crystal, symmetry, case, functional, remark, result, lab value
monoclinic AuZr2, C2/m, -, r2SCAN, -, incompressibility 122 GPa, -
orthorhombic ZnMg2SeS2, Cmc2_1, -, "Meep, on r²SCAN with the gap of HSE06", -, metalens zone efficiency at 532 nm 38.8 %, -
Ca2VO3, P-3m1, -, Boltzmann equation in the hybrid HSE06, without scattering by spins, "lattice thermal conductivity anisotropy ratio κ_max/κ_min at 300 K (BTE, HSE06) 1.11; min. principal κL (300 K, BTE, HSE06) 21.83 W/m-K; directionally averaged HSE06 κL at 300 K 23.46 W/m-K", -
monoclinic MoTl2F5, C2/c, (100) surface, r²SCAN+U, -, surface energy σ 0.2 J/m^2, -
orthorhombic ZnCd2S3, Cmc2_1, "temperature: 600, bands: hse06, carriers: electrons, doping: 19", r²SCAN's bands fitted to HSE06's (with spin-orbit coupling), -, E_CBM − E_VBM of the bands used (HSE06+SOC) 2.52 eV, -
orthorhombic GeO, P2_12_12_1, -, r²SCANh, -, computed Eg 1.7 eV, -
c-BAs, -, temperature: 300, HSE06, -, HSE06 κph(300 K) along the crystallographic c axis from the Peierls–Boltzmann equation 1572.22 W/m-K, "thermal conductivity 1300 W/(m K) (zincblende, single crystal, 298 K, nearly defect-free)"
monoclinic BiAuPd4, C2/m, -, r2SCAN, -, formation energy -0.2 eV per atom, -
Na3Pt7B2, R-3m, (0001) surface, r2SCAN, -, surface energy σ 1.1 J/m^2, -
tetragonal Zr2P3S, P4mm, -, r²SCAN+rVV10, -, volumetric mass density 5.05 g/cm^3; formation energy ΔEcp relative to the most competing phases 32 meV per atom; E_coh per atom 5.56 eV per atom; DOS at the Fermi level 0.18 per eV per atom, -
hexagonal GaScO3, P6_3cm, -, "r²SCAN with independent particles and HSE06's gap, at long wavelengths", -, Δn(ω→0) in the IPA 0.022; long-wavelength refractive index (IPA) 1.96, -
orthorhombic CoFeMg, Imma, (211) surface, r2SCAN, -, surface energy σ 1.8 J/m^2, -
N-Nb2O5, -, -, HSE06, -, computed Eg 3.2 eV, Nb2O5 (amorphous): band gap 3.4 eV
tetragonal Pd4SrAs2, P4_2/mnm, (201) surface, r2SCAN, -, E_vac − EF 4.0 eV, -
monoclinic Cs2WO8, P2_1/c, -, r²SCANh, -, volume per atom 18 Å^3/atom, -
Sc2N, R-3m, -, r²SCAN+rVV10, -, incompressibility 108 GPa, -
tetragonal Pd6LiTe, I4/mmm, -, "phonons alone in r²SCAN, at 300 K", -, r2SCAN electron mean free path at 300 K 12.2 nm, -
tetragonal La2SbO, P4/nmm, -, r2SCAN, -, "electrical resistivity due to phonon scattering at 300 K in the direction of highest conductivity, calculated with r²SCAN 32.69 uOhm cm", -
orthorhombic IrUSi, Pnma, -, "r²SCAN, with independent particles", -, extinction coefficient κ of the film at a wavelength of 193 nm 2.08; real part of the film's complex refractive index at 193 nm 1.87, -
tetragonal Ga3Rh2Ni, P4/mmm, -, r2SCAN, -, 300 K resistivity of 8-nm-wide square nanowires calculated with the r²SCAN functional 42.0 uOhm cm, -
cubic HfCa6S8, Fm-3m, -, r2SCAN, -, Debye sound velocity 3.85 km/s; longitudinal sound velocity along the fastest direction 6.17 km/s; minimum sound velocity over all directions 3.23 km/s; acoustic impedance Z (polycrystal) 18.1 MRayl; Cahill minimum thermal conductivity κ_min at 300 K 0.77 W/m-K, -
tetragonal Al3AgSb2Te2, P-4m2, -, DD-RSH-CAM with spin-orbit coupling, -, computed excess of the smallest direct bandgap over the fundamental bandgap at the DD-RSH-CAM level 0.00 eV, -
Nb5Al2C3, R-3m, -, r²SCAN+rVV10, -, shear modulus G 137 GPa; modulus of elasticity 336 GPa, -
orthorhombic In9Au4Ca11, Cmmm, -, r2SCAN, -, volumetric mass density 5.96 g/cm^3; formation energy ΔEcp relative to the most competing phases 0 meV per atom; E_coh per atom 3.10 eV per atom; DOS at the Fermi level 0.45 per eV per atom, -